HSE run on PbSi5 in #44 (remark: doubtful: it includes the strain energy of another functional's geometry) finished: energy of formation = 0.19 eV per atom
GGA-PBEsol run on BeGaB in #216 finished: bulk modulus = 146 GPa
HSE run on MgAlGaSnAs4 in #82, P = 4 GPa (remark: without LO-TO splitting) finished: top optical phonon = 362 cm⁻¹
MACE-MPA-0 (machine-learned potential) run on YNi3Cu2 in #191, biaxial ε_∥ = +0.75%, (0001) plane finished: volume = 14.4 Å³ per atom
SevenNet-0 (machine-learned potential) run on Nb3Mn2Ag in P4/mmm finished: highest zone-centre vibration of the computed cell = 236.3 cm⁻¹
rev-vdW-DF2 run on As2S2Se in #160 (remark: doubtful: two programs disagree under rev-vdW-DF2) finished: mean electron mass = 0.18 electron masses
HSE run on CrAl3 in I4/mmm (remark: not the ground state; doubtful) finished: lowest optical phonon at the zone centre (negative if imaginary) = 216.5 cm⁻¹
HSE run on B3N2P in #156 finished: calculated band gap = 0.67 eV